formula; space group; system; functional; frequency below which phonons contribute 50% of κ_L in 100 nm grains [cm-1]; frequency below which phonons contribute 90% of κ_L in 100 nm grains [cm-1]
AuGeSiP3; Cm; T = 300 K; r2SCAN; 82; 190